DFT results

Task: estimate the r2SCAN+rVV10 result for the etch step (*O)3Si(OSi(CH3)3) + HF(g) + NH3(g) → (*O)2SiF(OSi(CH3)3) + *OH + NH3(g) (HF breaking the Si-O back bond, with NH3 as the proton's relay) on amorphous SiO2 with 2.1 OSiMe3 and 2.1 OH per nm² (at the Si that starts bonded to O at 1.59, O at 1.61, O at 1.65 and O at 1.65 Å, whose 1.61 Å bond breaks, 1.45 nm² cell) (remark: not checked against measurements; a better way to the gas may need less; one patch of a glass that a learned potential made; one site of one small amorphous model).
Answer: desorption energy of the gaseous product 0.65 eV

Task: estimate the DFT-PBEsol result for the band of the wag of NH2 bonded to two Hf (mixed with the twist of NH2 bonded to two Hf; 2 modes per cell) at the reacting site before the step N-H* + MoO2Cl2 → N-MoO2Cl* + HCl on aminated m-HfO2(001) (bridging NH2: 3.8 nm⁻², bridging OH: 3.8 nm⁻²) (simulation cell of 1.1 nm²) (remark: not checked against measurements; rough, from few k-points).
Answer: infrared intensity (per cell, summed over both in-plane directions) 550 km/mol